At the DFT (r2SCAN) level, interstitial hydrogen in amorphous indium titanium oxide (In:Ti = 5:1) (remark: a learned potential made the glass; the activation energy is too high, to judge by measurements on In-Ga-Zn oxides) shows a standard deviation among samples of the long-range migration barrier measured from the deepest site, charge +1 of 0.12 eV. At the HSE06 (relaxed in HSE06) level, interstitial hydrogen in amorphous tin zinc oxide (Sn:Zn = 1:2) (remark: a learned potential made the glass; the activation energy is too high, to judge by measurements on In-Ga-Zn oxides) shows a standard deviation among samples of the long-range migration barrier measured from the deepest site, charge +1 of 0.10 eV.